Calculated properties

Crystal, Space group, System, Theory, Remark, Result
orthorhombic SnGe7Se7Te, Pmm2, "neutral Se interstitial, 32-atom cell", LDA, -, calculated energy gap between occupied and unoccupied states 0.038 eV
In3Ga3As4Sb2, Pm, "neutral In vacancy (site 3 of 3), 24-atom cell", PBEsol, -, calculated energy gap between occupied and unoccupied states 0.000 eV
monoclinic ScSbO4, C2/c, "substitutional N on the O site (next to 2 Sb and 1 Sc), 1 in 16", PBEsol, -, calculated energy gap between occupied and unoccupied states 0.674 eV
monoclinic La2MoO6, P21/c, "substitutional Cr on the Mo site, 1 in 4", HSE06, -, calculated energy gap between occupied and unoccupied states 2.369 eV
monoclinic Ba2V3O9, P21, "substitutional Rh on the vanadium site (site 2 of 3), 1 in 6", PBEsol, -, calculated energy gap between occupied and unoccupied states 0.157 eV
trigonal Sr6PdNi, P-31c, "substitutional Pt on the Pd site, 1 in 4", HSE06, -, calculated energy gap between occupied and unoccupied states 0.000 eV; highest spin moment of any atom 0.225 Bohr magnetons
α2-trititanium aluminide, -, "substitutional Re on the Al site, 1 in 6", HSE06, -, calculated energy gap between occupied and unoccupied states 0.000 eV
hexagonal Cs2Ni3S4, P63/mmc, "substitutional Bi on the Ni site, 1 in 12", DD-r2SCANH, -, calculated energy gap between occupied and unoccupied states 0.000 eV
monoclinic Ga5Al3P5As3, Pm, "neutral Ga on the As site (site 1 of 3), 32-atom cell", HSE06, -, calculated energy gap between occupied and unoccupied states 0.000 eV; highest spin moment of any atom 0.000 Bohr magnetons
monoclinic K2MoO3S, C2/m, "neutral O vacancy (2-fold site), 28-atom cell", PBEsol, -, calculated energy gap between occupied and unoccupied states 0.866 eV
orthorhombic barium indate (Ba2In2O5), Pmm2, "substitutional Cd on the In site (6-fold site), 25% Cd", r²SCAN, -, calculated energy gap between occupied and unoccupied states 0.000 eV
rhombohedral Na2TiTeO6, R3, "neutral Ti vacancy, 40-atom cell", DSH, -, calculated energy gap between occupied and unoccupied states 0.000 eV; total spin moment ms of the cell 4 Bohr magnetons; highest spin moment of any atom 0.753 Bohr magnetons
In5Ga3As8, Pm, "neutral In interstitial, 32-atom cell", HSE06, -, calculated energy gap between occupied and unoccupied states 0.000 eV
monoclinic PtPdTe2Se2, P21/c, "substitutional Cl on the Se site, 1 in 8", optPBE-vdW, -, calculated energy gap between occupied and unoccupied states 0.000 eV
rhombohedral CsTlCl2, R3m, "substitutional Cd on the Tl site, 14.3% Cd", DD-r2SCANH, -, calculated energy gap between occupied and unoccupied states 2.965 eV; total spin moment ms of the cell 1 Bohr magnetons; highest spin moment of any atom 0.372 Bohr magnetons
orthorhombic MgV2O5, Cmcm, "substitutional Cd on the vanadium site, 12.5% Cd", HSE06, -, calculated energy gap between occupied and unoccupied states 1.420 eV; total spin moment ms of the cell 5 Bohr magnetons; highest spin moment of any atom 1.005 Bohr magnetons
SnGe3Si, Cm, -, PBEsol, -, calculated energy gap between occupied and unoccupied states 0.018 eV
orthorhombic Na2PtTe2, Cmc21, "substitutional As on the Te site (5-fold site), 1 in 12", HSE06, -, calculated energy gap between occupied and unoccupied states 0.608 eV; total spin moment ms of the cell 1 Bohr magnetons; highest spin moment of any atom 0.269 Bohr magnetons
tetragonal SrZnSb2, I4/mmm, "neutral Sr vacancy, 40-atom cell", HSE06, -, calculated energy gap between occupied and unoccupied states 0.000 eV
enargite-type copper selenophosphate, -, "substitutional vanadium on the Cu site (site 1 of 2), 1 in 12", r²SCAN, -, calculated energy gap between occupied and unoccupied states 0.116 eV
trigonal Ga6As5Sb, P3m1, "neutral As vacancy (site 2 of 5), 36-atom cell", HSE06, "doubtful: the moment doesn't fit the electron count, so bands are partly filled on this k-mesh", calculated energy gap between occupied and unoccupied states 0.000 eV; total spin moment ms of the cell 2 Bohr magnetons; highest spin moment of any atom 0.175 Bohr magnetons
TaAs2, C2/m, "Ga substituting for As (8-fold site), 1 in 32", HSE06, -, calculated energy gap between occupied and unoccupied states 0.000 eV
monoclinic PbTi3O7, P21/m, "substitutional Au on the Pb site, 1 in 4", HSE06, -, calculated energy gap between occupied and unoccupied states 1.612 eV; total spin moment ms of the cell 1 Bohr magnetons; highest spin moment of any atom 0.565 Bohr magnetons
trigonal In5GaAs3Sb3, P3m1, -, HSE06, -, calculated energy gap between occupied and unoccupied states 0.081 eV